Calculated properties

compound, symmetry, method, bulk modulus B_0 [GPa]
MnRu3Si6, P-4c2, r2SCAN meta-GGA, 191
triclinic K2BaBi3MnFe5O15, P-1, r2SCAN meta-GGA, 72
Cu2O(SeO4), C2/c, r²SCAN+U, 105
orthorhombic Li3MnO4, Pmn2_1, r²SCAN+U, 71